## NbScSe4 [P-6m2]
DFT-LDA results
density of states within about 0.2 eV of the Fermi level: 1.043 states/eV per atom

## SnTiCs4Cl12 [P4/mmm]
GGA-PBEsol results
density: 3.473 g/cm³
mean distance to the nearest neighbour: 2.664 Å
lattice constant a: 7.248 Å
lattice constant c: 10.22 Å
mean distance from the Ti site to its 6 nearest neighbours: 2.343 Å